We ran r2SCAN+rVV10 shifted to the HSE06 gap on triclinic C11H19ClNNbOSi (space group #2) and found that its 589 nm refractive index along an indicatrix axis inclined at 51° to b is 1.71, its n (λ = 589 nm, E at 40° to a) is 1.74 and its 589 nm refractive index along an indicatrix axis inclined at 40° to b is 1.88. We ran r²SCAN on monoclinic SnFeSc2Si (space group #12) and found that its average Bader charge of Sc is 1.50 e, its average Bader charge of Fe is -0.49 e, its average Bader charge of Sn is -1.50 e and its average Bader charge of Si is -1.01 e.